Calculated properties

Sc8Se (P-62m) by r²SCAN -> net magnetic moment 0.0 μB per atom
Ni2Zr3B2N3 (I4/mmm) by r²SCAN -> nearest neighbours (B–N) 1.49 Å, nearest neighbours (Ni–B) 2.05 Å, nearest neighbours (Zr–N) 2.14 Å
AgBiCl6Pb (P-31c) by r2SCAN+rVV10 -> formation energy -1.2 eV per atom
La3O6Tl (Cmc21) by r²SCAN -> hole mass (along c) 2.3 m_e, hole mass (along b) 5.3 m_e, hole mass (along a) 14 m_e
Ca2CuAu2 (Immm) by r²SCAN -> interband ε2 (0.5 eV) 70, interband ε2 (0.75 eV) 44, interband ε2 (1 eV) 28, interband ε2 (1.25 eV) 21, interband ε2 (1.5 eV) 15, interband ε2 (2 eV) 5.7
VMoSi (P-62m) by r²SCAN -> bulk modulus 230 GPa
BaSe2Tl2 (R-3m) by r2SCAN+rVV10 shifted to the HSE06 gap -> refractive index at long wavelengths 2.79, electronic permittivity 7.80, refractive index at 589 nm 3.18, birefringence at long wavelengths 0.056, birefringence at 589 nm 0.027, onset of direct absorption at 1 per μm 2.52 eV
C17H10ClF4N3 (P-1) by r2SCAN + SOC -> valence spin splitting 0.00 meV, valence spin splitting coefficient α 0.00 eV Å, conduction spin splitting 0.00 meV, conduction spin splitting coefficient α 0.00 eV Å
C8H10BrN3O2 (Cc) by r2SCAN+rVV10 -> energy above hull 182 meV/atom, cohesive energy 4.74 eV/atom, density 1.88 g/cm³
Ag2AuSnTe4 (I-42m) by r2SCAN+rVV10 -> wavelength (dip in reflectance) 570 nm, reflectance (dip in reflectance) 20 %
BCaIr (Cmce) by r²SCAN -> formation energy -0.6 eV per atom
CoO4V (Cmcm) by r2SCAN+U -> quadrupole coupling size (V) 4.29 MHz, highest NQR line (V) 0.909 MHz